Simulation summary

With DFT (LDA), we obtain for the (010) surface of RuAl2 (Fddd) (10.0 Å film) (remark: doubtful: it includes the strain energy of another functional's geometry) a surface formation energy of 2.68 J m-2.
With DFT-r2SCAN, we obtain for the (10-10) surface of Sc2Mn3Ge (P63/mmc) (4.2 Å film) (remark: doubtful: it includes the strain energy of another functional's geometry) a surface formation energy of 1.47 J m-2.